DFT results

Calculations on Fm-3m Au(100) on P4/nmm NdOBr(001) with r2SCAN+rVV10 yield a shortest distance across of 3.08 Å and an interface dipole of 0.692 eV.
With r2SCAN+rVV10, we obtain for P-3m1 Ta2C(10-10) on Pnna BiNbO4(110) a shortest distance across of 1.92 Å and an interface dipole of -1.05 eV.